Simulation summary

rev-vdW-DF2 run on CH₃I on the Al/Rh-terminated (110) surface of RhAl (remark: this method missed its lab check on binding energies) finished: adsorption free energy in the harmonic approximation at 200 °C and 10 Pa = 0.21 eV, adsorption free energy in the harmonic approximation at 300 °C and 10 Pa = 0.43 eV, adsorption free energy in the harmonic approximation at 400 °C and 10 Pa = 0.65 eV